Relaxed structures from a DFT study of a free-standing 0.24 nm thick (110) film of ScAl (Pm-3m); 1 atomic layer

They can include metastable forms, forms that only their symmetry keeps from distorting, and reference structures, such as a clean host or a free molecule. Many lattices were held, and may come from another functional.

A film (1 Al and 1 Sc atoms), relaxed in PBEsol:
2
Lattice="3.3735 0 0 0 4.7708 0 0 0 15" pbc="T T F"
Sc 1.687 0 7.5
Al 0 2.385 7.5

A film (1 Al and 1 Sc atoms, net moment 0.4 μB), relaxed in r2SCAN:
2
Lattice="3.3735 0 0 0 4.7708 0 0 0 15" pbc="T T F"
Sc 1.687 0 7.5
Al 0 2.385 7.5
